Calculated properties

We ran DFT (r2SCAN) on InBa2O3Cl (space group P4/nmm) and found that its bulk modulus is 72 GPa. When the (010) surface of ZnAlPS (space group Pmn21) is calculated with DFT (r2SCAN), the surface energy is 0.5 J/m2. We ran Meep, on r²SCAN on RhV (space group Cmmm) and found that its contrast of the mask's dense lines is 91.1 % and its mask's difference in best focus between two pitches is 14.4 nm. We ran r²SCAN+rVV10 on AuKSe (space group Cmcm) and found that its lattice thermal conductivity in its best direction at 300 K by the Boltzmann equation in r2SCAN is 1.57 W/(m K) and its rise in the lattice thermal conductivity in r2SCAN with dispersion forces at 300 K with one isotope of each element is 0.5 %.